Simulation summary

At the DFT (PBEsol) level, SrCo₂As₂ (I4/mmm, No. 139) shows a min. optical phonon freq. at Γ (imag. as negative) of 118.3 cm^-1.

At the HISS level, NaIn₃P₂Te₂ (P4̄m2, No. 115) ((001) biaxial strain, ε = -3%) shows a min. optical phonon freq. at Γ (imag. as negative) of 25.42 cm^-1.

According to rVV10, La₂CuZn (R3m, No. 160) has a min. optical phonon freq. at Γ (imag. as negative) of 91.26 cm^-1.

According to DFT (PBEsol), In2GaBBi2Sb2 (Pmm2) has a min. optical phonon freq. at Γ (imag. as negative) of 30.40 cm^-1.

According to DFT (r2SCAN), Li₂GeMoN₄ (I4̄, No. 82) (+2% biaxial strain in (001), no Poisson relaxation) has a min. optical phonon freq. at Γ (imag. as negative) of 243.5 cm^-1.

At the optB88-vdW level, LaCd2 (Fd-3m) shows a min. optical phonon freq. at Γ (imag. as negative) of 56.94 cm^-1.

At the DFT (PBEsol) level, δ-Al₃Ni₂ (P3̄m1, No. 164) (+1.5% shear, axes [0001] and [112̄0]) shows a min. optical phonon freq. at Γ (imag. as negative) of 202.0 cm^-1.

At the r2SCAN+rVV10 level, ZrSnSe₂Te₂ (P3m1, No. 156) shows a min. optical phonon freq. at Γ (imag. as negative) of 21.05 cm^-1.